DFT results

We ran DFT-LDA on monoclinic Hf<sub>3</sub>Zr<sub>3</sub>C<sub>2</sub>N<sub>2</sub> in Pm, #6 ((2,2) superlattice) and found that its volume is 14.1 Å³/atom.

When orthorhombic Cd<sub>2</sub>ZnSeSTe in Pmm2, #25 ((1,1) superlattice) is calculated with Stillinger-Weber (force field), the volume is 26.9 Å³/atom.

We ran DFT (PBE) on monoclinic Co<sub>2</sub>NiPdSi<sub>3</sub>Ge in Pm, #6 ((1,1) superlattice) and found that its volume is 13.0 Å³/atom.

When trigonal In<sub>6</sub>N<sub>2</sub>P<sub>2</sub>SbAs in P3m1, #156 ((2,2) superlattice) is calculated with DFT (PBE), the volume is 24.6 Å³/atom.